Calculated properties

1. H loss from cyclo[CH2CH2CH2CH2CH2CH]* to the surface, giving cyclo[CH2CH2CH2CH2CHCH]* + H*, on Ru(10-11): harmonic transition-state theory on rev-vdW-DF2 (remark: this method missed its lab check on barriers) log10 of the forward rate constant in s⁻¹ (200 °C) 11.2, log10 of the forward rate constant in s⁻¹ (300 °C) 11.7, log10 of the forward rate constant in s⁻¹ (400 °C) 12.0, log10 of the backward rate constant in s⁻¹ (300 °C, per site at unit coverages) 5.5
2. CHCCHCCH* fragmentation step giving CHCCH* + CHC* on an Mo(321) slab: harmonic transition-state theory on r²SCAN+rVV10//rev-vdW-DF2 (remark: the same calculation in rev-vdW-DF2 missed its lab check on barriers) log10 of the forward rate constant in s⁻¹ (200 °C) 4.8, log10 of the forward rate constant in s⁻¹ (300 °C) 6.4, log10 of the forward rate constant in s⁻¹ (400 °C) 7.4, log10 of the backward rate constant in s⁻¹ (300 °C, per site at unit coverages) -0.9
3. reaction Mo(N(CH3)2)4* → Mo(N(CH3)2)3* + N(CH3)2* on Si-terminated tetragonal MoSi2(112) precovered with 15.7 Si per nm², cell cross-section 1.65 nm^2: harmonic transition-state theory on optB88-vdW//rev-vdW-DF2 (remark: the same calculation in rev-vdW-DF2 missed its lab check on clean surfaces' barriers; the surface itself rearranges; the layer rearranges into a lower form than its reference; an adsorbed state may be short-lived; the barrier may be too high, as the path starts above the reactants' lowest state; the search may have missed a lower arrangement of the layer; the layer is metastable) log10 of the forward rate constant in s⁻¹ (200 °C) 2.2, log10 of the forward rate constant in s⁻¹ (300 °C) 4.1, log10 of the forward rate constant in s⁻¹ (400 °C) 5.5
4. B–H bond cleavage in adsorbed BH on Ir(211), leaving B* and H*: harmonic transition-state theory on RPBE//rev-vdW-DF2 (remark: the saddle is mainly another motion than the bond's breaking) log10 of the forward rate constant in s⁻¹ (200 °C) 10.6, log10 of the forward rate constant in s⁻¹ (300 °C) 11.0, log10 of the forward rate constant in s⁻¹ (400 °C) 11.3, log10 of the backward rate constant in s⁻¹ (300 °C, per site at unit coverages) 7.4
5. elementary step cyclo[CH2CH2CH2CHCHCH]* → 1,3-CHD* + H* over Rh(211), chd: 1,3-cyclohexadiene: harmonic transition-state theory on r²SCAN+rVV10//rev-vdW-DF2 (remark: the same calculation in rev-vdW-DF2 missed its lab check on barriers; the slab's lower magnetic state isn't used) log10 of the forward rate constant in s⁻¹ (200 °C) 11.1, log10 of the forward rate constant in s⁻¹ (300 °C) 11.4, log10 of the forward rate constant in s⁻¹ (400 °C) 11.6, log10 of the backward rate constant in s⁻¹ (300 °C, per site at unit coverages) 6.7